Rh self-diffusion along the coincidence interface of Rh(111) with bcc Ta(110) (6:5 coincidence cell, rotation angle 19.5°, Ta strained by -0.4% and -2.4%) was studied in GGA-PBEsol (remark: the same calculation in r2SCAN missed its lab check; an idealized interface; metastable, as the host can rebuild around the defect), where its activation enthalpy of diffusion in the [1̄01] direction, including any defect formation enthalpy equals 3.49 eV and its activation enthalpy of diffusion in the [12̄1] direction, including any defect formation enthalpy equals 3.49 eV.
W self-diffusion along the Σ13 (510)[001] symmetric tilt grain boundary in bcc W was studied in RPBE (remark: the same calculation in r2SCAN missed its lab check; a lower path may exist), where its activation enthalpy of diffusion in the [001] direction, including any defect formation enthalpy equals 2.68 eV, its activation enthalpy of diffusion in the [15̄0] direction, including any defect formation enthalpy equals 4.64 eV and its activation energy in the easiest direction minus the bulk value equals -2.19 eV.
C diffusion along the coincidence interface of Rh(111) with Ti-terminated TiN(111) (matched at 16:13 surface cells, rotated by 13.9°, TiN strained by -0.4% and -0.4%) was studied in r2SCAN meta-GGA (remark: this method missed its lab check; an idealized interface; metastable, as the host can rebuild around the defect), where its activation enthalpy of diffusion in the [1̄01] direction, including any defect formation enthalpy equals 2.15 eV, its activation enthalpy of diffusion in the [12̄1] direction, including any defect formation enthalpy equals 2.15 eV, its activation energy in the easiest direction minus the bulk value equals 0.54 eV and its activation energy of the triple product sδD_gb minus that of bulk diffusion (easiest direction) equals -0.25 eV.
Within r2SCAN meta-GGA, Mo self-diffusion along the Σ9 (221)[1-10] symmetric tilt grain boundary in bcc Mo (remark: this method missed its lab check) is found to have an activation enthalpy of diffusion in the [11̄0] direction, including any defect formation enthalpy of 0.63 eV, an activation enthalpy of diffusion in the [114̄] direction, including any defect formation enthalpy of 2.20 eV and an activation energy in the easiest direction minus the bulk value of -3.79 eV.
As grain-boundary diffusion in fcc Cu along the Σ5 (310)[001] symmetric tilt boundary was studied in RPBE (remark: the same calculation in r2SCAN missed its lab check), where its activation enthalpy of diffusion in the [001] direction, including any defect formation enthalpy equals 0.75 eV, its activation enthalpy of diffusion in the [13̄0] direction, including any defect formation enthalpy equals 1.04 eV, its activation energy in the easiest direction minus the bulk value equals -0.68 eV and its activation energy of the triple product sδD_gb minus that of bulk diffusion (easiest direction) equals -1.20 eV.
Within GGA-PBEsol, Ag self-diffusion in bulk fcc Ag (remark: the same calculation in r2SCAN missed its lab check) is found to have a Q (formation + migration) of 1.72 eV.
H diffusion along the coincidence interface of Ru(0001) with Ti-terminated TiN(111) (16:13 heterointerface supercell, azimuthal angle 13.9°, misfit strain of 0.3% and 0.3% accommodated in TiN) was studied in GGA-PBEsol (remark: the same calculation in r2SCAN missed its lab check; an idealized interface), where its activation enthalpy of diffusion in the [21̄1̄0] direction, including any defect formation enthalpy equals 0.69 eV, its activation enthalpy of diffusion in the [011̄0] direction, including any defect formation enthalpy equals 0.69 eV, its activation energy in the easiest direction minus the bulk value equals 0.11 eV and its activation energy of the triple product sδD_gb minus that of bulk diffusion (easiest direction) equals -0.39 eV.
Within GGA-PBEsol, Cu diffusion along the Σ9 (221)[1-10] symmetric tilt grain boundary in fcc Al (remark: the same calculation in r2SCAN missed its lab check) is found to have an activation enthalpy of diffusion in the [11̄0] direction, including any defect formation enthalpy of 0.49 eV, an activation enthalpy of diffusion in the [114̄] direction, including any defect formation enthalpy of 0.99 eV, an activation energy in the easiest direction minus the bulk value of -0.85 eV and an activation energy of the triple product sδD_gb minus that of bulk diffusion (easiest direction) of -1.24 eV.
Within GGA-PBEsol, Mo self-diffusion along the coincidence interface of Mo(110) with Ti-terminated TiN(111) (14:13 heterointerface supercell, azimuthal angle 0.8°, misfit strain of 0.2% and -2.7% accommodated in TiN) (remark: the same calculation in r2SCAN missed its lab check; an idealized interface) is found to have an activation enthalpy of diffusion in the [1̄11] direction, including any defect formation enthalpy of 3.78 eV, an activation enthalpy of diffusion in the [11̄2] direction, including any defect formation enthalpy of 3.78 eV and an activation energy in the easiest direction minus the bulk value of -0.44 eV.
C diffusion along the symmetric tilt grain boundary of hcp Ru with boundary plane (101̄2) and tilt axis [12̄10] was studied in GGA-PBEsol (remark: the same calculation in r2SCAN missed its lab check), where its activation enthalpy of diffusion in the [12̄10] direction, including any defect formation enthalpy equals 0.91 eV, its activation enthalpy of diffusion in the [101̄1̄] direction, including any defect formation enthalpy equals 2.25 eV, its activation energy in the easiest direction minus the bulk value equals -0.67 eV and its activation energy of the triple product sδD_gb minus that of bulk diffusion (easiest direction) equals -1.50 eV.
B diffusion in the fcc Rh matrix, away from grain boundaries was studied in RPBE (remark: the same calculation in r2SCAN missed its lab check), where its Q (formation + migration) equals 2.04 eV.
Within r2SCAN meta-GGA, Pd diffusion along the Σ9 (221)[11̄0] STGB in fcc Au (remark: this method missed its lab check) is found to have an activation enthalpy of diffusion in the [11̄0] direction, including any defect formation enthalpy of 1.10 eV and an activation enthalpy of diffusion in the [114̄] direction, including any defect formation enthalpy of 1.10 eV.
Within RPBE, Rh self-diffusion along the coincidence interface of Rh(111) with Si-terminated 3C-SiC(111) (4:3 heterointerface supercell, azimuthal angle 30°, misfit strain of 0.7% and 0.7% accommodated in SiC) (remark: the same calculation in r2SCAN missed its lab check; an idealized interface; may depend on the cell's width) is found to have an activation enthalpy of diffusion in the [1̄01] direction, including any defect formation enthalpy of 2.85 eV and an activation enthalpy of diffusion in the [12̄1] direction, including any defect formation enthalpy of 2.85 eV.
lateral O diffusion within the coincidence-lattice interface of Cu(111) on N-terminated TiN(111) (4:3 heterointerface supercell, azimuthal angle 30°, misfit strain of -2.4% and -2.4% accommodated in TiN) was studied in GGA-PBEsol (remark: the same calculation in r2SCAN missed its lab check; an idealized interface), where its activation enthalpy of diffusion in the [1̄01] direction, including any defect formation enthalpy equals 0.80 eV, its activation enthalpy of diffusion in the [12̄1] direction, including any defect formation enthalpy equals 0.80 eV, its activation energy in the easiest direction minus the bulk value equals 0.22 eV and its activation energy of the triple product sδD_gb minus that of bulk diffusion (easiest direction) equals -0.13 eV.
Rh self-diffusion along the coincidence interface of Rh(111) with N-terminated WC-type TaN(0001) (matched at 16:13 surface cells, rotated by 13.9°, TaN strained by 1.5% and 1.5%) was studied in RPBE (remark: the same calculation in r2SCAN missed its lab check; an idealized interface), where its activation enthalpy of diffusion in the [1̄01] direction, including any defect formation enthalpy equals 1.50 eV and its activation enthalpy of diffusion in the [12̄1] direction, including any defect formation enthalpy equals 1.50 eV.
Within RPBE, Ru self-diffusion along the coincidence interface of Ru(0001) with β-Si3N4(0001) (25:3 heterointerface supercell, azimuthal angle 30°, misfit strain of 2.6% and 2.6% accommodated in Si₃N₄) (remark: the same calculation in r2SCAN missed its lab check; an idealized interface) is found to have an activation enthalpy of diffusion in the [21̄1̄0] direction, including any defect formation enthalpy of 2.78 eV, an activation enthalpy of diffusion in the [011̄0] direction, including any defect formation enthalpy of 2.78 eV and an activation energy in the easiest direction minus the bulk value of -2.13 eV.